First-principles data

[LAK on r2SCAN geometries] amorphous oxide with a metal composition of In:Ga:Zn = 2:1:1, O atom (bonded to 2 In, 1 Ga and 1 Zn; 3.36 Å from the defect) at an O vacancy (charge 0; the missing O was bonded to 1 In, 1 Ga and 1 Zn; nearest metals Ga at 1.4 Å, In at 1.8 Å, Zn at 2.0 Å, In at 3.6 Å and In at 3.8 Å) (remark: such values missed their lab check; a learned potential made the glass): ¹⁷O quadrupole coupling C_Q (eQV_zz/h) = 0.89 MHz
[HSE06 on r2SCAN geometries] InGaZnO4 (amorphous, low density, 4.75 g/cm³), O atom (bonded to 1 In and 2 Zn; 3.83 Å from the defect) at an O vacancy holding one H (charge +1; as H on metal; the missing O was bonded to 1 In, 1 Ga and 2 Zn; nearest metals Zn at 1.7 Å, Zn at 1.9 Å, Ga at 2.2 Å, In at 2.5 Å and Zn at 3.1 Å) (remark: such values missed their lab check; a learned potential made the glass): ¹⁷O quadrupole coupling C_Q (eQV_zz/h) = -3.98 MHz